C5H3NO5 [C2/c]; hybrid DFT (HSE06); calculated band gap 3.30 eV
Ca2InLaN [P4/mmm]; r2SCAN+rVV10; calculated band gap 0.00 eV
CLiO7PTi [P21]; DFT (r2SCAN); calculated band gap 3.39 eV
MgMn2S4 [P2/m]; hybrid DFT (HSE06); calculated band gap 1.16 eV
Cl5Mn2Rb [Cmcm]; hybrid DFT (HSE06); calculated band gap 5.12 eV
C11H12O5 [Cc]; hybrid DFT (HSE06); calculated band gap 4.83 eV
Cs3BaGe2Br9 [P-3m1]; hybrid DFT (HSE06); calculated band gap 2.86 eV
B6Ba7O18Zr [R-3]; hybrid DFT (HSE06); calculated band gap 5.74 eV
Ca2Ge3PdPt4 [P-4m2]; DFT (r2SCAN); calculated band gap 0.00 eV
Rb3Ac2ScTe6 [C2/m]; r2SCAN+rVV10; calculated band gap 1.79 eV
HfS2 [R-3m]; hybrid DFT (HSE06); calculated band gap 1.78 eV [experimental value: HfS2 (phase not stated): band gap 1.96 eV (single crystal, 298 K, indirect, E perpendicular to c, optical transmission)]
AsAuLi2 [Cmcm]; hybrid DFT (HSE06); calculated band gap 0.00 eV
Al5Ba5Ge [P-6m2]; DFT (r2SCAN); calculated band gap 0.00 eV
CoKNpS3 [P21/m]; hybrid DFT (HSE06); calculated band gap 0.00 eV
FeRh2 [Cmmm]; DFT (r2SCAN); calculated band gap 0.00 eV
S6Tl3U2V [C2/m]; DFT (r2SCAN); calculated band gap 0.15 eV
UNi2P2 [I4/mmm]; hybrid DFT (HSE06); calculated band gap 0.00 eV
F6Fr3Mn [I4/mmm]; hybrid DFT (HSE06); calculated band gap 3.43 eV
CaGeSeO6 [P-31c]; hybrid DFT (HSE06); calculated band gap 5.00 eV
As2Rb3Sc [Ibam]; hybrid DFT (HSE06); calculated band gap 1.27 eV
I3O13TlV2 [Ima2]; hybrid DFT (HSE06); calculated band gap 2.76 eV
AlCu3 [I4/mmm]; DFT (r2SCAN); calculated band gap 0.00 eV
CoPaI6 [P-31m]; hybrid DFT (HSE06); calculated band gap 1.56 eV
La2AgCuO2Se2 [P-4m2]; hybrid DFT (HSE06); calculated band gap 2.36 eV